Calculated properties

We ran ωB97X-D3(BJ) on gaseous La(NH2)(NEtMe)2⁺ (doublet, cation of: amidobis(ethylmethylamido)lanthanum) and found that its length of the shortest bond between central La and ligand N is 2.224 Å, its largest La–N separation between centre and ligand is 2.589 Å, its N-La-N bond angle (min.) is 95 deg and its maximum N-La-N angle is 110 deg. When substitutional iridium on the silicon site (Ir_Si) in hafnon (HfSiO4) is calculated with HSE06, the closest iridium–oxygen distance, charge state -5 is 1.96 Å and the off-centre displacement of the Ir atom at charge -5 is 0.78 Å.